Computed values

Boltzmann equation in PET-MAD, on a structure that the potential relaxed and DFT didn't predicts that MgTe (magnesium telluride) [P6_3mc] (temperature: 300) has an average κL at 300 K (MLIP, BTE) of 14.00 W m⁻¹ K⁻¹, a κL along the highest-κL direction (BTE, MLIP, 300 K) of 16.38 W m⁻¹ K⁻¹, a Boltzmann-transport lattice thermal conductivity κl along the poorest-conducting direction at 300 K from a machine-learned force field of 12.81 W m⁻¹ K⁻¹, a κL,max/κL,min at 300 K (MLIP, BTE) of 1.28, an isotropic average of κl at 300 K in the absence of isotopic disorder (MLFF-based Boltzmann transport calculation) of 14.58 W m⁻¹ K⁻¹ and an average phonon linewidth-to-frequency ratio at 300 K from the Boltzmann transport equation with a machine-learned interatomic potential of 1.10 %.